formula; space group; case; functional; remark; energy of substitution [eV]
intermetallic MnFeCo₃Ni₃; Pmmm, orthorhombic; Li_{Mn}, 1/4 substitution; r²SCAN; -; 1.09
SbAsTe₃; C2/m, monoclinic; Pb_{Sb}, 1/6 substitution; LDA; doubtful: it includes the strain energy of another functional's geometry; -0.17